Al<sub>3</sub>NiPt<sub>2</sub>Zr<sub>3</sub> (space group P-62m, No. 189) / DFT-PBEsol / average volume per atom: 16.8 Å³ per atom
Zr2AuAg (space group I4/mmm), Zn substituting for Ag, 1 in 8 / DFT-PBEsol / electronic density of states near the Fermi level (within about 0.4 eV): 0.920 states/eV per atom
NiPd<sub>6</sub>Sn (space group P4/mmm, No. 123) / SevenNet-0 (machine-learned potential) / formation enthalpy: -0.20 eV atom⁻¹
Ag<sub>3</sub>TiZn<sub>12</sub> (space group P4/mmm, No. 123) / r2SCAN+SOC / electronic density of states near the Fermi level (within about 0.4 eV): 0.275 states/eV per atom